Computed values

When Ni$_{3}$PdCd$_{8}$ (No. 221) (lattice fixed to that of Ni$_{3}$PdIn$_{8}$) is calculated with SCAN (remark: doubtful), the mean density of states in a window of roughly ±0.4 eV centred on E$_{F}$ is 0.438 states/eV per atom.